Calculated properties

formula & symmetry & theory & remark & bulk/shear modulus ratio & longitudinal sound velocity vL [km s⁻¹] & vt [km s⁻¹] & average elastic wave velocity vm [km s⁻¹] & Debye temperature θD [K] & κ_min [W m⁻¹ K⁻¹] \\
\hline
tetragonal PtPdNi6 & P4/mmm & DFT (r2SCAN) & metallic, and in good metals electrons carry most of the heat & 2.39 & 5.28 & 2.73 & 3.06 & 400 & 1.2 \\